{"compound": "gas-phase ion-pair formation e⁻ + MgEt(NH2) → Mg(NH2)⁻ + C2H5⁺ + e⁻", "method": "B2GP-PLYP-D3(BJ)//ωB97X-D3(BJ)", "remark": "not checked against measurements", "reaction threshold energy from thermochemistry at 0 K [eV]": 9.48}
{"compound": "the gas-phase dissociative electron attachment e⁻ + SbCl2(SH) → SbCl(SH) + Cl⁻", "method": "B2GP-PLYP-D3(BJ)//ωB97X-D3(BJ)", "remark": "not checked against measurements", "reaction threshold energy from thermochemistry at 0 K [eV]": -0.20}
{"compound": "the gas-phase dissociative electron attachment e⁻ + InF3(CO) → InF3⁻ + CO", "method": "ωB97M-V//ωB97X-D3(BJ)", "remark": "not checked against measurements", "reaction threshold energy from thermochemistry at 0 K [eV]": -2.01}
{"compound": "gas-phase dissociative ionization e⁻ + Bi(vinyl) → Bi + C2H3⁺ + 2 e⁻", "method": "CCSD(T)//ωB97X-D3(BJ)", "remark": "not checked against measurements", "reaction threshold energy from thermochemistry at 0 K [eV]": 10.65}